We ran r2SCAN on the Zr-Nb compound ZrNb2 (I4/mmm) and found that its ω_p is 5.44 eV, its √⟨v_F²⟩ is 4.06 ×10⁵ m/s, its product of resistivity and mean free path is 7.26 ×10⁻¹⁶ Ω m², its minimum plasma frequency is 4.48 eV, its ω_p,max is 5.86 eV and its ρ_0λ along the best axis is 6.34 ×10⁻¹⁶ Ω m².

When the copper magnesium tin telluride Cu2MgSnTe4 (P-42m) is calculated with HSE06, the theoretical band gap including spin-orbit coupling is 0.00 eV.

We ran r2SCAN on the bismuth copper sulfide Bi3CuS5 (C2/m) and found that its theoretical minimum direct band gap with spin-orbit coupling is 0.11 eV.

We ran r2SCAN on the calcium bismuth oxide CaBi2O5 (Cmcm) and found that its bismuth 6s occupation number per atom is 1.4, its band center ε_6s − E_F of occupied Bi states is -9.15 eV, its bismuth 6p occupation number per atom is 1.2, its band center ε_6p − E_F of occupied Bi states is -4.79 eV, its oxygen 2p occupation number per atom is 5.0 and its band center ε_2p − E_F of occupied O states is -3.23 eV.